Computed values

Within r²SCAN on r²SCAN+rVV10 geometries, a free-standing (111) slab of polar orthorhombic (Pca21) HfO2 with 6 cation layers (uncapped clean surfaces, c-axis polar) (remark: not checked against measurements) is found to have an energy of the crystal that it was cut from relative to the bulk monoclinic (P21/c) phase of 61.7 meV per cation and a vacuum level at the polarization's positive face minus that at its negative face of -2.72 eV.

a free-standing (011) slab of polar orthorhombic (Pca21) ZrO2 with 8 cation layers (polar axis along c, 1 × (O → 2 Cl) per face per 38 Å² cell, face polarity as cut) was studied in r²SCAN+rVV10 (remark: not checked against measurements), where its energy of the crystal that it was cut from relative to the bulk monoclinic (P21/c) phase equals 34.8 meV per cation.

Within r²SCAN+rVV10, a free-standing (011) slab of polar orthorhombic (Pca21) Hf0.5Zr0.5O2 with 3 cation layers (bulk P ∥ c, alternating Hf/Zr planes, unpassivated, faces labeled by P as cut) (remark: not checked against measurements) is found to have an energy of the crystal that it was cut from relative to the bulk monoclinic (P21/c) phase of 38.7 meV per cation.